First-principles data

When Si_Sc at the (111) APB in Al3Sc (space group Pm-3m, cubic) (R = 1/2[1-10]) is calculated with r²SCAN (VASP), the Bader charge of Si at the site nearest the fault plane is -1.5 e, the d_min(Si–Al) at the site closest to the fault plane is 2.731 angstrom, the off-center displacement of Si at the site closest to the fault plane is 0.38 angstrom, the Bader charge of Si far from the fault is -1.6 e, the distance from Si to its nearest Al neighbor in the bulk-like region far from the fault is 2.631 angstrom and the Si off-site displacement (far from the fault plane) is 0.35 angstrom. When wurtzite AlN with Sc on 41.7% of the cation sites, with the dopants filling adjacent basal planes in turn (stress-free, Al28Sc20N48 cell, single domain) is calculated with DFT-HSE06, the e33 is 1.73 C/m², the e31 is -0.54 C/m², the e15 is -0.32 C/m² and the substrate-clamped piezoelectric coefficient (e31,f) is -1.47 C/m². We ran HSE06-D3(BJ)//r²SCAN+rVV10 on the reaction Ru(tmm)(CO)3 → Ru(tmm)(CO)2* + CO (Ru(tmm)(CO)3 = tricarbonyl(trimethylenemethane)ruthenium) at a full inhibitor layer of acetylacetone (enol) (bound by Hacac + OH* → C5H7O2* + H2O; 3.3 per nm²), less one molecule per cell, on amorphous HfO2 with 6.7 OH per nm² (1.19 nm² cell) (remark: not checked against measurements; from a constrained structure, not a true saddle; one patch of a glass that a learned potential made) and found that its energy of the transition state with respect to the separated reactants is 1.85 eV, its activation barrier relative to the adsorbed state is 2.41 eV and its shift of the transition-state energy by the inhibitor, inhibited less uninhibited surface, each at its best site is 1.13 eV. When the reaction Ru(acac)2(CO)2* + H* → Ru(acac)(CO)2* + Hacac* on Ru(10-15) (Hacac: acetylacetone (enol), acac: acetylacetonate) is calculated with rev-vdW-DF2 (remark: this method missed its lab check; a lower path, on which other bonds change too, may exist; only an estimate, as no saddle converged), the ΔE‡ from the separately adsorbed reactants is 0.50 eV. We ran PBEsol on r²SCAN geometries on N-site Ag in NTa2 (space group P-31m, trigonal) (most stable of the symmetry-inequivalent sites) (remark: not checked against measurements) and found that its dissolution energy of Ag with bulk Ag and N2 as reference states is 9.68 eV. When one impact of a neutral 25 eV F atom on clean (111) surface of copper (at normal incidence, aiming point 0.1 Å from the highest Cu atom, line of incidence 0.10 Å from surface Cu and 1.36 Å from Cu at a depth of 2.1 Å, substrate at 0 K, depths relative to the highest substrate atom, positive into the substrate) is calculated with r²SCAN molecular dynamics (remark: the pseudopotentials make the closest collision's repulsion too low; one trajectory, not a mean), the lattice kinetic energy of the slab at time 62.6 fs is 8.13 eV and the lattice kinetic energy of the slab at time 148.6 fs is 4.61 eV. We ran transition-state theory on RPBE//r²SCAN+rVV10 on the reaction O-AlMe(OiPr)* + NH2 → O-Al(OiPr)(CH2)* + NH3 (hydrogen abstraction by a radical; following O-H* + AlMe2(OiPr) → O-AlMe(OiPr)* + CH4; the grafted Al is bonded to one O and one OH of the surface) on α-cristobalite SiO2(101) at a hydroxyl coverage of 4.9 nm⁻² (one OH per silanol Si) (1.63 nm² surface cell) (remark: not checked against measurements; a lower path may exist; depends by tenths of an eV on whether the radical is hydrogen-bonded; depends on whether the radical takes a hydrogen bond) and found that its log10 of the reaction rate per free site (s⁻¹) from the gas phase at 1 Torr and 100 °C is 0.9, its log10 of the reaction rate per free site (s⁻¹) from the gas phase at 1 Torr and 200 °C is 1.4, its log10 of the reaction rate per free site (s⁻¹) from the gas phase at 1 Torr and 300 °C is 1.8 and its log10 of the reaction rate per free site (s⁻¹) from the gas phase at 1 Torr and 400 °C is 2.1. We ran DFT-r2SCAN on t-phase Hf0.5Zr0.5O2 (P42/nmc) with 6.25% Er (cation-site basis) and 1.56% compensating O vacancies (O-site basis) (Hf15Zr15Er2O63 SQS supercell, one configuration, matched to the polar phase's (111) plane at +2% biaxial strain, own lowest-energy orientation) (remark: not checked against measurements; the tetragonal cell is distorted, and is tetragonal only on average) and found that its pseudocubic short-axis length is 5.116 angstrom, its middle pseudocubic lattice parameter is 5.138 angstrom and its max(apc, bpc, cpc) is 5.243 angstrom. We ran DD-RSH-CAM on H on C's site in 3C-SiC (space group F-43m) and found that its (3+/+) defect level above the top of the valence band is 1.03 eV, its (3+/+) defect level below the bottom of the conduction band is 1.41 eV, its (+/0) defect level above the top of the valence band is 2.19 eV and its (+/0) defect level below the bottom of the conduction band is 0.25 eV. When the Ti interstitial in β-Ga2O3 is calculated with r²SCAN with HSE06 band edges (remark: a lower state may be missing; less sure for a partly filled d or f shell; an unsure finite-size correction; the host's gap may be too narrow), the (4+/3+) defect level above the top of the valence band is 3.07 eV, the (4+/3+) defect level below the bottom of the conduction band is 1.13 eV, the (3+/2+) defect level above the top of the valence band is 3.33 eV and the (3+/2+) defect level below the bottom of the conduction band is 0.86 eV. When the vacancy–S complex (Vac_{N}–S_{N}) in wurtzite GaN (most stable configuration on the diffusion path) is calculated with DFT-PBEsol (remark: the pair may not be bound; a rival form or path lies close; not checked against measurements), the lowest principal value of the elastic dipole tensor for q = +2, EF = E_VBM (positive = expansive) is 11.5 eV, the second-largest principal value of the elastic dipole tensor Pij at q = +2 with the Fermi level at the valence band edge (positive sign for expansion) is 14.3 eV and the largest elastic dipole eigenvalue at charge +2, Fermi energy at the valence-band maximum (positive if the lattice expands) is 17.3 eV. When an O atom (bonded to 1 In and 3 Zn at 1.85 to 2.24 Å) in non-crystalline InGaZnO4 (defect-free quenched configuration #4) is calculated with HSE06 on r²SCAN geometries (remark: such values missed their lab check; a learned potential made the glass), the ¹⁷O quadrupole coupling C_Q (eQV_zz/h) is 3.36 MHz. We ran r²SCAN with semicore states on an O atom (bonded to 4 In at 2.14 to 2.45 Å) in amorphous indium gallium oxide with an atomic In:Ga ratio of 2:1 (defect-free quenched configuration #1) (remark: such values missed their lab check; a learned potential made the glass) and found that its ¹⁷O quadrupole coupling C_Q (eQV_zz/h) is -2.19 MHz. When an ordered monolayer of the thiol C8H18S (R-SH → RS* + H*, R = octyl, H* on a surface anion) on bare rutile SnO2(110) (1-molecule cell, 2.33 molecules/nm²) is calculated with BEEF-vdW on rev-vdW-DF2 geometries (remark: this kind of calculation missed its lab check; sensitive to the slab's thickness; such changes were mostly too negative), the work function change upon coating (vacuum level shift, no band bending) is -1.29 eV. We ran DFT (LDA) on Pca2₁ ZrO2 with 18.8% Gd on cation sites, compensated by vacancies on 4.69% of O sites (fully relaxed, one Zr26Gd6O61 special quasirandom structure (SQS), single-domain, x_1 along the long axis and x_3 along P, with P referenced to fluorite) (remark: not checked against measurements; the polar phase is strongly distorted; a more distorted form of the stress-free polar phase is lower; linear only in small strains; functionals disagree widely) and found that its e33 is 0.09 C/m². When the aqueous cleavage of the Si-N bond of Si(OH)2-NH in the ring Si(OH)2NH(SiH2NH)3 (a cluster model of silicon nitride) by F⁻ (with 3 extra explicit water molecules and 1 M etchant, via an associative route) is calculated with B3LYP-D4/C-PCM (remark: this method missed its lab check; ωB97M-V's Si-N barriers are far below those from measured etch rates), the G(top) − G(bottom) at 25 °C for the two points that set the ωB97M-V barrier is 85.9 kJ mol⁻¹. We ran LAK on CaNi2P2 (space group I4/mmm, tetragonal) (remark: not checked against measurements) and found that its areal ballistic conductance for transport normal to the (001) plane is 0.660 ×10¹⁵ S/m², its areal ballistic conductance for transport normal to the (100) plane is 0.575 ×10¹⁵ S/m², its areal ballistic conductance for transport normal to the (110) plane is 0.570 ×10¹⁵ S/m², its areal ballistic conductance for transport normal to the (101) plane is 0.594 ×10¹⁵ S/m², its areal ballistic conductance for transport normal to the (111) plane is 0.574 ×10¹⁵ S/m² and its orientation-averaged ballistic conductance per unit area is 0.610 ×10¹⁵ S/m². We ran RPBE//rev-vdW-DF2 on the reaction cyclo[C(CCH)CCHCHCHCH]* → cyclo[C(C)CCHCHCHCH]* + CH* on Mo(110) precovered with 10.7 O per nm² (1.12 nm² surface supercell) (remark: not checked against measurements; the layer rearranges into a higher form than its reference, and a lower one may exist; the layer has a lower arrangement that the search missed) and found that its reaction energy E_rxn, non-interacting separate adsorbates is 0.17 eV. We ran HSE06-D3(BJ)//r²SCAN+rVV10 on the reaction BH3(g) → BH2* + H* (dissociative adsorption) at the two atoms of one dimer (bare Ge and bare Ge) on bare Si(001)-2×1 capped with three atomic layers of Ge (surface cell area 2.36 nm²) (remark: not checked against measurements) and found that its ΔE_ads before reaction (negative if bound) is -1.41 eV and its reaction energy relative to the separated reactants is -1.42 eV. When SiI4 adsorbate on NiSi2(111), Si-terminated is calculated with detailed balance with unit sticking on rev-vdW-DF2 (remark: this method missed its lab check on binding energies; an adsorbate has partly split), the log10(k_des/s⁻¹) at 200 °C is 6.7, the log10(k_des/s⁻¹) at 300 °C is 8.2 and the log10(k_des/s⁻¹) at 400 °C is 9.3. When an O atom (bonded to 1 Ga and 2 Zn; 2.88 Å from the defect) at an O vacancy holding one H (charge +1; as H on metal; the missing O was bonded to 1 In, 1 Ga and 2 Zn; nearest metals Zn at 1.9 Å, Ga at 1.9 Å, In at 2.2 Å, Zn at 2.4 Å and In at 3.4 Å) in amorphous oxide with a metal composition of In:Ga:Zn = 1:1:2 is calculated with LAK on r²SCAN geometries (remark: such values missed their lab check; a learned potential made the glass), the ¹⁷O quadrupole coupling C_Q (eQV_zz/h) is 4.38 MHz. When the gas-phase dissociation Ni(vtms)(CO)2 → Ni(vtms)(CO) + CO (vtms: vinyltrimethylsilane) is calculated with r²SCAN-D4//ωB97X-D3(BJ) (remark: not checked against measurements), the BDE(0 K) is 1.82 eV. When an O atom (bonded to 2 In and 2 Zn; 2.94 Å from the defect) at an O vacancy (charge 0; the missing O was bonded to 4 In; nearest metals In at 1.9 Å, In at 2.2 Å, In at 2.6 Å, In at 2.7 Å and Zn at 3.2 Å) in amorphous oxide with a metal composition of In:Ga:Zn = 2:1:1 is calculated with DFT-r2SCAN (remark: such values missed their lab check; a learned potential made the glass), the ¹⁷O quadrupole coupling C_Q (eQV_zz/h) is 3.04 MHz and the EFG asymmetry parameter η is 0.88. We ran RPBE on rescaled r²SCAN geometries on a freestanding [001]-oriented nanowire, 0.64 nm in diameter, of Ni2Si (space group Pnma, orthorhombic) (wire stoichiometry Ni14Si7, 21 atoms in the 1D unit cell) and found that its electronic density of states at the Fermi energy, N(EF) is 0.551 states/(eV atom).